{"compound": "amorphous In-Ga-Zn oxide (In:Ga:Zn = 3:1:2)", "system": "In atom (bonded to 5 O; to 6 O without the defect; 3.79 Å from the defect) at an O vacancy holding two H (charge +2; as one H on metal and a hydroxyl; the missing O was bonded to 1 In, 1 Ga and 2 Zn; nearest metals Zn at 1.7 Å, Ga at 2.0 Å, Zn at 2.1 Å, In at 3.0 Å and Ga at 3.4 Å)", "method": "LAK on r2SCAN geometries", "remark": "such values missed their lab check, which had only other elements; a learned potential made the glass; includes a lasting rearrangement of the glass; the sign means little, as η is near 1", "quadrupole coupling C_Q of ¹¹⁵In [MHz]": 194}
{"compound": "amorphous InGaZnO4 cooled from the melt at 270 K/ps", "system": "In atom (bonded to 5 O; to 4 O without the defect; 2.63 Å from the defect) at interstitial H (charge -1; as a hydroxyl; nearest metals Zn at 2.2 Å, Zn at 2.3 Å, In at 2.5 Å, In at 2.6 Å and In at 2.7 Å)", "method": "r²SCAN", "remark": "such values missed their lab check, which had only other elements; a learned potential made the glass; metals trap two of the electrons, and in HSE06 such forms are almost never as stable as charge +1; includes a lasting rearrangement of the glass", "quadrupole coupling C_Q of ¹¹⁵In [MHz]": 271, "field-gradient asymmetry η": 0.63}
{"compound": "amorphous InGaZnO_x (In/Ga/Zn molar ratio 10/1/1)", "system": "In atom (bonded to 6 O at 2.08 to 2.40 Å), melt-quench model no. 2, without defects", "method": "HSE06 on r2SCAN geometries", "remark": "such values missed their lab check, which had only other elements; a learned potential made the glass; the sign means little, as η is near 1", "quadrupole coupling C_Q of ¹¹⁵In [MHz]": -277}
{"compound": "amorphous InGaZnO_x (In/Ga/Zn molar ratio 5/1/3)", "system": "In atom (neighbours O at 2.04, 2.05, 2.05, 2.24 and 2.51 Å; nearest metal Ga at 3.22 Å; 2.28 Å from the defect) at an O vacancy (charge +2; the missing O was bonded to 3 In and 1 Zn; nearest metals In at 2.3 Å, In at 2.7 Å, Zn at 2.7 Å, In at 2.8 Å and In at 3.4 Å)", "method": "r²SCAN", "remark": "such values missed their lab check, which had only other elements; a learned potential made the glass; includes a lasting rearrangement of the glass", "quadrupole coupling C_Q of ¹¹⁵In [MHz]": 362, "field-gradient asymmetry η": 0.59}